According to r²SCAN with spin–orbit coupling, C5H5AlBr3N in P21/c has an electronic band gap at the r2SCAN+SOC level of 3.78 eV.